Computed values

According to LDA, Li substituting for Mg in SrMg2Rh2 [I4/mmm] (1 in 10) has a density of states within about 0.4 eV of the Fermi level of 0.716 states/eV per atom.

According to PBEsol, neutral Ge_Mn (site 1 of 3) in tetragonal Fe2GeMn4Si [P-4m2] (32-atom host supercell, chemical potentials taken from the elemental phases) (remark: doubtful) has a formation energy of 0.5 eV.

At the r2SCAN level, F_S (4-fold site) in Chevrel-phase Mo3S4 (sublattice concentration 1/16) shows a substitution energy of -1.2 eV.

At the PBEsol+DMFT level, B19 AuTi (100) [Pmma] (4.6 Å thick film) shows a largest lasting moment of a d shell in the paramagnet of 0.798 μB, a largest instantaneous moment of a d shell of 1.821 μB and a mass enhancement of the quasiparticles of 1.687.

According to r2SCAN, neutral V_Cs (6-fold site) in tetragonal Cs3F7Ge [P4/mbm] (44 atoms/cell) has a mean outward shift of the defect site's first shell of neighbours of 0.225 Å and a largest shift of a host atom of 0.467 Å.

According to r2SCAN, tetragonal Ga3YZn (100) [I4mm] (10.4 Å thick film) has a surface energy of 0.8 J/m2.

According to PBEsol, Rb_Ba in orthorhombic BaHfO6Ti2 [Pmn2_1] (sublattice concentration 1/4) has a density of states within about 0.4 eV of the Fermi level of 0.424 states/eV per atom, a spin polarisation near the Fermi level of 71.47 %, a net spin moment of the cell of 7 μB and a largest spin moment on one atom of 0.635 μB.

At the BEEF-vdW level, Pb_Si in tetragonal Re4Si2Y [P4_2/mnm] (sublattice concentration 1/8) (remark: doubtful: it includes the strain energy of another functional's geometry) shows a substitution energy of 4.2 eV.

As measured, PbSe (Fm-3m) has a band gap of 0.28 eV (cubic, 298 K). According to MS-PBEl, rock-salt PbSe [Fm-3m] has a calculated widest gap near the Fermi level of 0.507 eV and a calculated gap between filled and empty levels of 0.507 eV.

At the PBEsol level, tetragonal AlMnSi [P4/nmm] shows a density of states within about 0.2 eV of the Fermi level of 0.528 states/eV per atom, a spin polarisation near the Fermi level of -56.44 % and a largest spin moment on one atom of 1.590 μB.

At the r2SCAN level, triclinic As2La6P3S [P-1] shows a density of states within about 0.4 eV of the Fermi level of 0.206 states/eV per atom.

At the LDA level, monoclinic As8HgMg2Si4Zn [Pm] (remark: doubtful: it includes the strain energy of another functional's geometry) shows a formation energy of -0.1 eV/atom.

Experimentally, undoped WO3 (P21/c) has a band gap of 2.75 eV (crystalline). According to r2SCANh, N substituting for O (site 1 of 3) in WO3 [Pbcm] (1 in 24) has a calculated widest gap near the Fermi level of 1.578 eV, a calculated gap between filled and empty levels of 1.578 eV, a net spin moment of the cell of 1 μB and a largest spin moment on one atom of 0.571 μB.

At the r2SCAN level, Se_Te in tetragonal AsTeU [P4/nmm] (sublattice concentration 1/8) (remark: doubtful: it includes the strain energy of another functional's geometry) shows a substitution energy of -0.8 eV.

At the r2SCAN level, neutral V_Cd (site 1 of 2) in monoclinic Cd2MgTe6Zn3 [Cm] (36 atoms/cell) shows a mean outward shift of the defect site's first shell of neighbours of -0.258 Å and a largest shift of a host atom of 0.307 Å.

According to r2SCAN, monoclinic CoLa2Pt6Rh3 [C2/m] (remark: not the ground state) has a bulk modulus of 176 GPa.

According to r2SCAN, Sn_Ge in rutile GeO2 (sublattice concentration 1/16) has a lattice constant a of 4.434 Å, a lattice constant c of 2.892 Å, a mean distance from the doped site to its 6 nearest neighbours of 2.012 Å and a change in volume per atom of 1.829 %.

According to r2SCAN+D4, neutral V_In (site 2 of 4) in monoclinic AsGaIn2P2 [Pm] (24 atoms/cell) has a calculated widest gap near the Fermi level of 0.762 eV and a calculated gap between filled and empty levels of 0.000 eV.

At the r2SCAN level, Sb_Sn in tetragonal Au2Cu2Sn [P4/mbm] (sublattice concentration 1/6) shows a lattice constant a of 6.909 Å, a lattice constant c of 3.451 Å, a mean distance from the doped site to its 4 nearest neighbours of 2.676 Å and a change in volume per atom of 0.347 %.

At the LDA level, neutral Ga_Sb (site 3 of 5) in orthorhombic Al3Ga5Sb8 [Amm2] (32-atom host supercell, chemical potentials taken from the elemental phases) shows a formation energy of 1.6 eV.

At the PBEsol level, tetragonal CaCo4LaP4 [P4/mmm] shows a transverse speed of sound in a polycrystal of 3.405 km/s and an elastic Debye temperature of 462.6 K.

At the HSE06 level, an atomically thin sheet of Pt3S8Sn shows an ionization potential of 6.8 eV.

According to PBEsol, a (100) film of Sc2Co2Zn (about 10 Å thick (on the ordered crystal's own axes), with Mn for the outermost Co) has a work function of 4.0 eV.

At the r2SCAN level, orthorhombic AgCuMn4Pt2 [C222] (remark: not the ground state) shows a mean distance from Ag to its 12 nearest neighbours of 2.780 Å.